First-principles data

We ran r²SCAN-D4//ωB97X-D3(BJ) on the gas-phase ion-pair formation e⁻ + Ru(chd) → Ru⁻ + chd⁺ + e⁻ (chd: 1,3-cyclohexadiene) (remark: not checked against measurements; an atom's spin-orbit lowering may be too small) and found that its thermodynamic threshold (T = 0 K) is 9.33 eV.
When H(i) diffusion in orthorhombic Si2 Zr1 (Cmcm) (along [010], the slowest diffusion direction, tunneling neglected) is calculated with r²SCAN+rVV10 + harmonic transition-state theory on rescaled r²SCAN geometries and vibrations (remark: not checked against measurements; most of the impurity would be trapped at vacancies, so a measured diffusivity would be lower), the common logarithm of the diffusion constant in m² s⁻¹ at 100 °C is -14.5, the common logarithm of the diffusion constant in m² s⁻¹ at 400 °C is -10.6, the common logarithm of the diffusion constant in m² s⁻¹ at 800 °C is -8.8, the activation energy for diffusion from the Arrhenius slope at 400 °C is 0.65 eV and the log10 D_0 (D_0 in m²/s, T = 400 °C) is -5.8.
We ran DFT-LDA on charge-compensated Be-doped tetragonal Hf0.5Zr0.5O2 (P42/nmc) with Be on 3.12% of cation sites and vacancies on 1.56% of O sites (zero stress, one Zr16Hf15BeO63 special quasirandom structure (SQS)) (remark: not checked against measurements; the cell is held, and may deform if free) and found that its ε_∞ (mean) is 5.30.
We ran DD-r²SCAN on a Zn-on-In antisite defect in monoclinic Ga1 In1 O4 Zn1 (P2/m) (cation-ordered structure, lowest-energy configuration for each charge state) (remark: not checked against measurements) and found that its relaxation volume ΔV_rel of the 0 charge state is -4.8 Å^3.
When interstitial Si in 3C-SiC (charge-state-specific ground-state geometry) is calculated with HSE06 hybrid DFT (remark: the spin is unsure; not checked against measurements), the lowest principal elastic dipole moment at charge +2 and E_F = E_v (positive sign: defect expands the lattice) is 11.3 eV, the P_2 (principal elastic dipole components ordered P_1 ≤ P_2 ≤ P_3, positive = expansive), q = +2, E_F = E_VBM is 11.3 eV and the highest principal component of the elastic dipole tensor, P_max (charge state +2, Fermi level at the valence band maximum, positive for expansion of the host) is 13.1 eV.
We ran rev-vdW-DF2 on an ordered monolayer of the alkyne C6H10 (R-C≡CH → RCC* + ½ H2, R = butyl) on clean Mo(110) (coverage 4.09 molecules nm⁻², 2 per surface cell) (remark: not checked against measurements) and found that its energy change per molecule on reaction of the gas with the uncoated surface (negative if energy is released) is -3.63 eV, its grafting energy per unit area from the vapour onto the ungrafted surface (negative = favourable) is -14.8 eV/nm² and its bare-substrate work function is 4.84 eV.
We ran HSE06 on r²SCAN geometries on an O atom (bonded to 3 Ga; 3.04 Å from the defect) at an O vacancy (charge 0; the missing O was bonded to 3 Ga; nearest metals Ga at 1.4 Å, Ga at 1.5 Å, Ga at 2.1 Å, Ga at 3.2 Å and Ga at 3.3 Å) in amorphous Ga-Zn oxide (Ga:Zn = 5:1) (remark: such values missed their lab check; a learned potential made the glass) and found that its ¹⁷O C_Q is 5.96 MHz.
When the aqueous species Cu(CH4N2S)(H2O)3⁺ (distorted tetrahedral, singlet, ligand bound by 1 S; ligand, in any protonation state: thiourea) is calculated with B3LYP-D4/C-PCM with no outer waters, the largest harmonic vibrational wave number ν̃ is 3839 cm-1.